We ran r²SCAN+rVV10 on a 4 ML WSe2 film with layer sequence (AbA)(CaC)(BcB)(CbC) (sites lettered from the bottom, anions in capitals) (remark: not checked against measurements) and found that its atom-averaged electrostatic potential of layer 2 minus that of layer 1 (counting from the bottom) is 54.8 mV, its interlayer electron transfer from layer 1 up to layer 2 is -1.49 ×10¹² cm⁻², its atom-averaged electrostatic potential of layer 3 minus that of layer 2 (counting from the bottom) is 48.3 mV, its interlayer electron transfer from layer 2 up to layer 3 is -1.46 ×10¹² cm⁻², its atom-averaged electrostatic potential of layer 4 minus that of layer 3 (counting from the bottom) is -6.8 mV and its interlayer electron transfer from layer 3 up to layer 4 is 0.10 ×10¹² cm⁻².
When the etch step CH2F2(g) → CH2F (on 1 O) + F (on 1 Al) (CH2F2 breaking its C-F bond) on clean (0001) face of α-phase Al2O3 (1.37 nm² cell) is calculated with r²SCAN+rVV10 (remark: not checked against measurements), the energy of adsorption before reaction (negative = favourable) is -0.96 eV and the reaction energy ΔE_r (product relative to isolated reactants) is -2.14 eV.
When the step BCl* + H* → HCl* + B* on the (111) facet of Ir is calculated with optB88-vdW//rev-vdW-DF2 (remark: the same calculation in rev-vdW-DF2 missed its lab check; only an estimate, as no saddle converged), the transition-state energy relative to the separately adsorbed reactants is 1.94 eV.
We ran r²SCAN+rVV10//rev-vdW-DF2 on the reaction 1/2 [RhCl(CO)2]2(g) + 1/2 SiH4(g) → Rh(s) + 1/2 SiCl2(g) + 2 CO(g) + H2(g) (remark: this method missed its lab check, putting depositions too far uphill) and found that its reaction energy without zero-point or thermal corrections is 1.79 eV, its ΔG_rxn (200 °C, each gas at 1 bar) is -0.01 eV, its ΔG_rxn (300 °C, each gas at 1 bar) is -0.35 eV and its ΔG_rxn (400 °C, each gas at 1 bar) is -0.69 eV.
We ran transition-state theory on rev-vdW-DF2//r²SCAN+rVV10 on MoCl5 adsorbed on a full inhibitor layer of bis(dimethylamino)dimethylsilane (bound by SiMe2(NMe2)2 + H* → SiC4H12N* + C2H7N; 2.3 per nm²), less one molecule per cell, on hydroxylated monoclinic ZrO2(-111), with 4.5 bridging OH per nm² (1.33 nm² cell, gas at 10 Pa) (remark: not checked against measurements; with estimated vibrations) and found that its log10 of the fractional coverage of physisorbed or chemisorbed intact molecules in equilibrium with the gas at 400 °C, not counting reactions is 0.0.
We ran PBEsol (partly with r²SCAN force constants) + T-matrix and Boltzmann transport on a P-on-B substitution (P_B) in cubic BN (neutral, 1e20 defects/cm³) (remark: the same calculation in r2SCAN missed its lab check; from a small supercell, whose images affect the defect strongly) and found that its phonon thermal conductivity at 300 K with the defect's mass mismatch but unchanged force constants is 517 W/m-K and its lattice thermal conductivity at 300 K with defect scattering from force-constant changes only is 426 W/m-K.
When a C atom (in C4FeO4; bonded to O and Fe, and to Cu of the surface; one of 2 alike) of reacted Fe(CO)5 (split into C4FeO4 (on Cu) and CO (on Cu)) on clean Cu(111) (coverage 1.14 per nm²) is calculated with RPBE ΔSCF on r²SCAN+rVV10 geometries (remark: not checked against measurements; other products may be lower), the core-level C 1s binding-energy shift (relative to C bonded to O and Fe in gaseous Fe(CO)5, the mean over its unlike such atoms, after adding the adsorbate-free surface's work function) is -3.31 eV.
When V_O defect in the interface region of a-Al2O3 on a-InGaZnO4 (1.4 Å into the amorphous Al2O3 from interface 2, total charge +1, reaction: H in the O vacancy → the vacancy + H on a nearby anion) is calculated with r²SCAN + transition-state theory with a kT/h prefactor (remark: one path at one site in one model; not checked against measurements), the log10 of the ZPE-corrected forward rate constant in s⁻¹ at 125 °C is -18.0 and the log10 of the ZPE-corrected forward rate constant in s⁻¹ at 400 °C is -5.1.
We ran CCSD(T)//ωB97X-D3(BJ) on the gas-phase electron-impact dissociative ionization TaH2F3 + e⁻ → F⁺ + TaH2F2 + 2e⁻ (remark: not checked against measurements) and found that its thermochemical threshold E_th(0 K) is 23.09 eV.
We ran RPA on r²SCAN's orbitals on an Na atom dissolved interstitially in amorphous Al2SiO5 (charge +1, mean over cells) (remark: not checked against measurements; a learned potential made the glass; from 1 of 2 cells) and found that its migration-barrier difference from r2SCAN for moving 10 Å out of the lowest-energy site is -0.02 eV.
We ran RPBE ΔSCF on r²SCAN+rVV10 geometries on a C atom (bonded to 3 H and C; one of 2 alike) of gaseous 2-butyne (isolated molecule) and found that its C 1s photoelectron peak position on a vacuum-referenced binding-energy scale calibrated with one experimental line is 291.34 eV and its ΔBE(C 1s) vs. gas-phase CH4 (reference C bonded to 4 H) is 0.50 eV.
We ran hybrid DFT (HSE06) on diffusion of interstitial Sb in AlN (path: the lowest for long-range travel within one plane, charge -1) (remark: depends on the cell's size; a rival form or path lies close; not checked against measurements) and found that its pressure derivative of the migration barrier, dE_m/dP is 2.4 Å³, its strain derivative of the migration barrier for biaxial strain in the (001) plane (tensile positive) is 252 meV/%, its lowest (signed) strain coefficient of the migration energy among orientations, under uniaxial tension along [100] is 84 meV/% and its largest (most positive) strain coefficient of the migration energy among orientations, under uniaxial tension along [100] is 101 meV/%.